{"compound": "Fe3Ir8", "space_group": "C2/m", "method": "r2SCAN", "highest magnetic moment on any atom [μ_B]": 3.16, "magnetization [T]": 0.00, "absolute DOS spin polarization at E_F [%]": 0.00, "energy of the lowest non-ferromagnetic order relative to the ferromagnetic state [meV per magnetic atom]": -68}
{"compound": "BaGaAlS4(100) surface", "space_group": "P4/nbm", "method": "r2SCAN", "surface energy γ [J m⁻²]": 0.28}
{"compound": "Ti3Re2Ni", "space_group": "P4/mmm", "method": "r2SCAN", "V/N [Å^3/atom]": 14.5}
{"compound": "MgZrN2", "space_group": "I41/amd", "method": "G0W0 with spin-orbit coupling", "computed band gap [eV]": 1.64}
{"compound": "EuIn2", "space_group": "P63/mmc", "method": "r2SCAN", "computed band gap [eV]": 0.00}
{"compound": "ordered Hg0.8Cd0.2Se", "space_group": "I-4m2", "method": "HSE06+D3", "net spin moment [Bohr magnetons per atom]": 0.00}
{"compound": "Ni31Si12", "space_group": "P321", "system": "Cl_i", "method": "r2SCAN", "relaxation volume Ω_rel of an interstitial chlorine atom [Å^3]": 24.2, "ΔM_tot of the cell on adding one Cl atom [μ_B]": 0.00}
{"compound": "pyrochlore lutetium stannate(331) surface", "method": "r2SCAN+rVV10", "remark": "may be polar", "surface energy γ [J m⁻²]": 1.74}
{"compound": "Lu16Bi15AuO48", "space_group": "R3", "method": "r2SCAN", "remark": "the magnetic order is undecided", "highest magnetic moment on any atom [μ_B]": 0.74, "magnetization [T]": 0.02, "energy of the lowest non-ferromagnetic order relative to the ferromagnetic state [meV per magnetic atom]": 0.0}
{"compound": "BaV3O6", "space_group": "Immm", "method": "HSE06", "computed band gap [eV]": 0.41}
{"compound": "BaNb4O11", "space_group": "P6322", "system": "(11-20) surface", "method": "r2SCAN", "VBM depth below vacuum [eV]": 6.64}
{"compound": "Ba2GeSb2(110) surface", "space_group": "P21/c", "method": "r2SCAN+rVV10", "surface energy γ [J m⁻²]": 0.58}
{"compound": "CoZr7O16", "space_group": "P1", "method": "r2SCAN", "V/N [Å^3/atom]": 11.5}
{"compound": "Nb2Ga3", "space_group": "Fdd2", "method": "r2SCAN", "heat of formation [eV/atom]": -0.35}
{"compound": "Ta2Nb3B6", "space_group": "Cmmm", "method": "r2SCAN", "theoretical density [g/cm3]": 9.92, "energy above the lowest-energy combination of other phases [meV atom⁻¹]": 1, "cohesive energy per atom [eV/atom]": 7.43, "total density of states (TDOS) at E_F [per eV per atom]": 0.24}
{"compound": "BiSc3S6", "space_group": "Pnma", "method": "r2SCAN+rVV10", "G [GPa]": 33, "E [GPa]": 85}
{"compound": "MgPd6Pb", "space_group": "P4/mmm", "method": "r2SCAN", "net spin moment [Bohr magnetons per atom]": 0.00}
{"compound": "Zr3GeN(131) surface", "space_group": "Cmcm", "method": "r2SCAN", "surface energy γ [J m⁻²]": 1.92}
{"compound": "Ca4ZnO5", "space_group": "I4", "method": "r2SCAN+rVV10", "ε_STH − ε_VBM [eV]": 1.82, "hole self-trapping energy [eV]": 0.954}
{"compound": "ordered AgBTe0.5S1.5", "space_group": "C2", "method": "HSE06", "computed direct band gap [eV]": 2.27, "computed E_g (with SOC) [eV]": 1.96}
{"compound": "HfAl4C4", "space_group": "P-3m1", "method": "revTPSS", "heat of formation [eV/atom]": -0.35}
{"compound": "Mo8BrF47", "space_group": "I4mm", "method": "HSE06+D3", "computed direct band gap [eV]": 3.47, "computed E_g (with SOC) [eV]": 3.29, "theoretical density [g/cm3]": 2.79, "energy above the lowest-energy combination of other phases [meV atom⁻¹]": 28}
{"compound": "MgAlCrS4", "space_group": "Imma", "system": "(110) surface", "method": "r2SCAN", "VBM depth below vacuum [eV]": 5.85}
{"compound": "YTiSbO6", "space_group": "P312", "method": "r2SCAN+rVV10", "G [GPa]": 76, "E [GPa]": 198}
{"compound": "Sc3Hf2N4", "space_group": "C2/m", "method": "r2SCAN", "V/N [Å^3/atom]": 12.8}
{"compound": "Ca3Pd4Ge4", "space_group": "Immm", "method": "a learned potential, harmonic, on a structure that the potential relaxed and DFT didn't", "lowest zone-center optical phonon frequency (MLIP, imaginary shown as negative) [1/cm]": 75, "highest Γ-point phonon frequency without LO-TO splitting (machine-learning potential) [1/cm]": 261, "phonon ω_min over cell-doubling q (ML potential, < 0 if imaginary) [1/cm]": 32, "wavenumber of the largest imaginary mode from a machine-learned force field (written as negative, 0 if absent) [1/cm]": 0, "MLIP maximum phonon frequency [1/cm]": 268, "average vibrational frequency calculated with a machine-learned force field [1/cm]": 150}
{"compound": "FeAs2O6", "space_group": "P-31m", "method": "r2SCAN+U", "net spin moment [Bohr magnetons per atom]": 0.00}
{"compound": "Hf2TiO6(310) surface", "space_group": "Pbcn", "method": "r2SCAN", "surface energy γ [J m⁻²]": 1.47}
{"compound": "SrLaN4", "space_group": "C2", "method": "r2SCAN", "heat of formation [eV/atom]": -0.83}
{"compound": "BaZn2O3", "space_group": "Immm", "method": "PBEsol", "weighted surface energy of the Wulff shape [J m⁻²]": 0.83, "surface area fraction of the dominant form on the equilibrium crystal shape [%]": 28, "flatness of the Wulff polyhedron": 1.23, "elongation of the crystal's equilibrium form": 1.06, "ECS sphericity": 0.949, "E_f of a 5 nm nanoparticle [eV/atom]": -1.786}
{"compound": "SmPd2Ga(101) surface", "space_group": "Pnma", "method": "the study of a molecule's splitting in DFT (r2SCAN, on a path from the gas that only a learned potential relaxed)", "remark": "on (101)", "r2SCAN H2S(g) dissociative chemisorption barrier [eV]": 0.00}
{"compound": "Sr4Ti3O10", "space_group": "I4/mmm", "system": "Ga_i", "method": "a hydrogen-like model (on r2SCAN's band mass)", "remark": "a hydrogen-like estimate", "donor ionization energy [eV]": 0.00, "deepest defect energy level (above the VBM or below the CBM, whichever is closer) [eV]": 0.01}